| Crystal | Case | Functional | Remark | O 1s XPS peak position on a binding-energy scale zeroed at the adsorbate-free surface's vacuum level and calibrated with one measured line [eV] | O 1s CLS relative to the substrate component [eV] | Initial-state contribution to the substrate-referenced oxygen 1s binding-energy shift [eV] | O 1s final-state shift vs. the substrate line [eV] |
|---|---|---|---|---|---|---|---|
| amorphous SiO2 with 4.1 OH groups/nm² | surface O atom (bonded to Si, and to Si of the adsorbate; 0.4 Å below the adsorbate-free surface's top heavy atom) beside the adsorbed product of the step O-SiH(NMe2)2* → O-SiH(NMeCH2)* + HNMe2 (earlier: SiH(NMe2)3 binds at O-H and loses NMe2 as HNMe2), surface coverage 0.69 nm⁻² | r²SCAN ΔSCF on r²SCAN+rVV10 geometries | its lab check passed, but had no case like this; one small patch, and a learned potential made the glass; the surface is metastable, as it has a lower form; the product may have lower forms | 538.47 | 0.26 | 0.21 | 0.05 |